With ωB97M-V//ωB97X-D3(BJ), we obtain for gaseous HfMe(NMe2)2⁺ (cation of: bis(dimethylamido)(methyl)hafnium) a ground-state spin multiplicity of 1.
Calculations on gaseous ScH2⁺ (cation of: scandium dihydride) with ωB97M-V//ωB97X-D3(BJ) (remark: a ground state's spin is unsure) yield a ground-state spin multiplicity of 1.